Calculated properties

compound	symmetry	case	theory	remark	result
Ba7In3O2(010) surface	Cmmm	-	r2SCAN	on the Ba2O side of (010), N next to Ba, H to O	energy of NH3's fragments side by side in r2SCAN -0.29 eV
La9In4(100) surface	I4/m	-	r2SCAN	perhaps lowered by a distortion	surface energy 0.83 J/m2
Hg2InSb5	Cm	-	r2SCAN	-	density 7.73 g/cm³; energy above competing phases 201 meV/atom; cohesive energy 1.87 eV/atom; states at Fermi level 0.52 per eV per atom
hexagonal CrSi2	-	-	r²SCAN+rVV10	-	magnetic moment 0.00 μB/atom
Sc4CoPt3	Pmmm	-	r2SCAN	-	magnetic moment 0.00 μB/atom
Fe2Co3Ge	P-3m1	(10-14) surface	r2SCAN	-	work function 4.79 eV
ThRh3As2	C2/m	(11-3) surface	r2SCAN	-	work function 4.17 eV
ZrTiN2	P4/mmm	(110) surface	r2SCAN	on (110), with the saddle 0.04 eV below the gas	barrier to splitting gaseous NH3 in r2SCAN 0.00 eV
Ag2MgSiTe4	I-42m	-	r²SCAN+rVV10	-	density 5.25 g/cm³; energy above competing phases 30 meV/atom; cohesive energy 3.17 eV/atom
NaPt4Si4(100) surface	I422	-	r2SCAN	-	surface energy 1.11 J/m2
AgZn2InS4	I-4	-	r²SCAN+rVV10	-	volume 21.6 Å³/atom
Mo15Se19	R-3c	-	r2SCAN	-	density 6.15 g/cm³; energy above competing phases 49 meV/atom; cohesive energy 4.48 eV/atom; states at Fermi level 0.49 per eV per atom
PdPt3	I4/mmm	neutral palladium vacancy, Pd-rich	r2SCAN	-	formation energy 0.86 eV
Ca5Zr3F22	P21212	magnesium at an interstitial site	the study of a defect (r²SCAN, against HSE06's band edges)	-	defect's formation energy in mid-gap, under the growth that favours it -2.63 eV; interstitial's formation energy in mid-gap, from its element -3.87 eV
Fe3Ni13	P-6m2	-	r2SCAN	-	density 8.99 g/cm³; energy above competing phases 20 meV/atom; cohesive energy 4.72 eV/atom; states at Fermi level 0.72 per eV per atom
Ag2CdSnTe2Se2	C2	-	r²SCAN+rVV10	-	volume 30.3 Å³/atom